DFT results

According to r2SCAN, a Ga atom (bonded to 4 O; 3.73 Å from the defect) at interstitial H (charge -1; as a hydroxyl; nearest metals Ga at 2.4 Å, Ga at 2.5 Å, Zn at 2.5 Å, Zn at 3.2 Å and In at 3.4 Å) in low-density a-InGaZnO4 model with ρ = 4.75 g·cm⁻³ (remark: not checked against measurements; a learned potential made the glass; metals trap two of the electrons, and in HSE06 such forms are almost never as stable as charge +1; includes a lasting rearrangement of the glass; without the cell's charged background, about 0.2 eV higher per unit of positive charge; with the core hole its sign may differ) has an initial-state Ga 1s binding-energy shift (relative to its element's mean in the defect-free film) of -0.10 eV and an initial-state Ga 1s binding-energy shift (relative to the same atom without the defect) of 0.11 eV.